{"compound": "cyclo[CH(SiH)CHCHCHCH](a) → Cp(a) + SiH(a) step on a NbSi2(10-12) slab with Si termination", "method": "rev-vdW-DF2", "length of the breaking Si-C bond in the transition state [Å]": 2.57, "magnitude of the imaginary vibrational wavenumber at the saddle point, slab kept rigid [cm-1]": 92, "q_ads(TS), net Bader charge [e]": -0.59, "ΔE_ZPE‡ for the forward reaction [eV]": 0.00}
{"compound": "elementary step Si(CH3)3* + * → Si(CH3)2* + CH3* on Ir(111)", "method": "rev-vdW-DF2", "length of the breaking Si-C bond in the transition state [Å]": 2.04, "magnitude of the imaginary vibrational wavenumber at the saddle point, slab kept rigid [cm-1]": 115, "q_ads(TS), net Bader charge [e]": 0.58, "ΔE_ZPE‡ for the forward reaction [eV]": -0.04}
{"compound": "cyclo[CH(SiI3)CHCHCHCH](a) → Cp(a) + SiI3(a) step on a Mo3Si(110) slab with Si termination", "method": "rev-vdW-DF2", "length of the breaking Si-C bond in the transition state [Å]": 2.53, "magnitude of the imaginary vibrational wavenumber at the saddle point, slab kept rigid [cm-1]": 139, "q_ads(TS), net Bader charge [e]": -0.82, "ΔE_ZPE‡ for the forward reaction [eV]": -0.06}
{"compound": "reaction cyclo[CH(SiH3)CHCHCHCH]* → (Cp)* + SiH3* on Sc/Si-terminated ScSi(010) (axes c < a < b)", "method": "rev-vdW-DF2", "length of the breaking Si-C bond in the transition state [Å]": 2.48, "magnitude of the imaginary vibrational wavenumber at the saddle point, slab kept rigid [cm-1]": 163, "q_ads(TS), net Bader charge [e]": -1.23, "ΔE_ZPE‡ for the forward reaction [eV]": -0.02}
{"compound": "cyclo[CH(SiI3)CHCHCHCH](ads) → Cp(ads) + SiI3(ads) on the Si-terminated (111) surface of C54-TiSi2", "method": "rev-vdW-DF2", "remark": "a lower path, on which other bonds change too, may exist", "length of the breaking Si-C bond in the transition state [Å]": 2.52, "magnitude of the imaginary vibrational wavenumber at the saddle point, slab kept rigid [cm-1]": 66, "q_ads(TS), net Bader charge [e]": -0.85, "ΔE_ZPE‡ for the forward reaction [eV]": -0.05}
{"compound": "elementary step SiF(CH3)2* + * → SiFCH3* + CH3* on W(110)", "method": "rev-vdW-DF2", "length of the breaking Si-C bond in the transition state [Å]": 2.31, "magnitude of the imaginary vibrational wavenumber at the saddle point, slab kept rigid [cm-1]": 111, "q_ads(TS), net Bader charge [e]": -0.56, "ΔE_ZPE‡ for the forward reaction [eV]": -0.05}
{"compound": "the reaction cyclo[CH(SiCl3)CHCHCHCH]* → (Cp)* + SiCl3* on Co/Si-terminated CoSi2(110)", "method": "rev-vdW-DF2", "length of the breaking Si-C bond in the transition state [Å]": 2.50, "magnitude of the imaginary vibrational wavenumber at the saddle point, slab kept rigid [cm-1]": 191, "q_ads(TS), net Bader charge [e]": -0.93, "ΔE_ZPE‡ for the forward reaction [eV]": -0.08}
{"compound": "the reaction Si(CH3)3(N(C(CH3)(NCH(CH3)2))(CH(CH3)2))* → Si(CH3)2(N(C(CH3)(NCH(CH3)2))(CH(CH3)2))* + CH3* on Cu(111)", "method": "rev-vdW-DF2", "remark": "the surface itself rearranges", "length of the breaking Si-C bond in the transition state [Å]": 2.47, "magnitude of the imaginary vibrational wavenumber at the saddle point, slab kept rigid [cm-1]": 203, "q_ads(TS), net Bader charge [e]": -0.02, "ΔE_ZPE‡ for the forward reaction [eV]": -0.02}
{"compound": "cyclo[CH(SiCl3)CHCHCHCH]* → Cp* + SiCl3* on Ni-terminated δ-Ni2Si(100) (* = adsorbed, axes b < a < c)", "method": "rev-vdW-DF2", "length of the breaking Si-C bond in the transition state [Å]": 2.48, "magnitude of the imaginary vibrational wavenumber at the saddle point, slab kept rigid [cm-1]": 157, "q_ads(TS), net Bader charge [e]": -0.60, "ΔE_ZPE‡ for the forward reaction [eV]": -0.13}
{"compound": "dissociation of adsorbed cyclo[CH(SiH)CHCHCHCH] into adsorbed Cp and SiH on Si-terminated PtSi(011) (lattice parameters b < a < c)", "method": "rev-vdW-DF2", "length of the breaking Si-C bond in the transition state [Å]": 3.31, "magnitude of the imaginary vibrational wavenumber at the saddle point, slab kept rigid [cm-1]": 66, "q_ads(TS), net Bader charge [e]": -0.09, "ΔE_ZPE‡ for the forward reaction [eV]": -0.06}
{"compound": "splitting of cyclo[CH(SiCl2)CHCHCHCH]* into cyclopentadienyl* and SiCl2* on CsCl-type RuSi(110) with mixed Ru/Si termination", "method": "rev-vdW-DF2", "length of the breaking Si-C bond in the transition state [Å]": 2.55, "magnitude of the imaginary vibrational wavenumber at the saddle point, slab kept rigid [cm-1]": 118, "q_ads(TS), net Bader charge [e]": -0.50, "ΔE_ZPE‡ for the forward reaction [eV]": -0.03}
{"compound": "dissociation of adsorbed cyclo[CH(SiCl3)CHCHCHCH] into adsorbed Cp and SiCl3 on Si-terminated IrSi(011) (lattice parameters b < a < c)", "method": "rev-vdW-DF2", "length of the breaking Si-C bond in the transition state [Å]": 2.59, "magnitude of the imaginary vibrational wavenumber at the saddle point, slab kept rigid [cm-1]": 121, "q_ads(TS), net Bader charge [e]": -1.27, "ΔE_ZPE‡ for the forward reaction [eV]": -0.10}
{"compound": "conversion of cyclo[CH(SiI3)CHCHCHCH](ads) to Cp(ads) and SiI3(ads) on TiSi(210) terminated by silicon (cell setting b < c < a)", "method": "rev-vdW-DF2", "remark": "close to its periodic image, so may depend on the cell's size", "length of the breaking Si-C bond in the transition state [Å]": 2.39, "magnitude of the imaginary vibrational wavenumber at the saddle point, slab kept rigid [cm-1]": 115, "q_ads(TS), net Bader charge [e]": -1.16, "ΔE_ZPE‡ for the forward reaction [eV]": -0.06}
{"compound": "cyclo[CH(SiH2)CHCHCHCH]_ads → Cp_ads + SiH2_ads on the Si-terminated (011) facet of RhSi (MnP prototype, cell axes b < a < c)", "method": "rev-vdW-DF2", "length of the breaking Si-C bond in the transition state [Å]": 2.32, "magnitude of the imaginary vibrational wavenumber at the saddle point, slab kept rigid [cm-1]": 219, "q_ads(TS), net Bader charge [e]": -0.13, "ΔE_ZPE‡ for the forward reaction [eV]": -0.02}
{"compound": "the reaction cyclo[CH(SiI)CHCHCHCH]* → (Cp)* + SiI* on Si-terminated tetragonal MoSi2(112)", "method": "rev-vdW-DF2", "length of the breaking Si-C bond in the transition state [Å]": 2.30, "magnitude of the imaginary vibrational wavenumber at the saddle point, slab kept rigid [cm-1]": 202, "q_ads(TS), net Bader charge [e]": -1.58, "ΔE_ZPE‡ for the forward reaction [eV]": -0.08}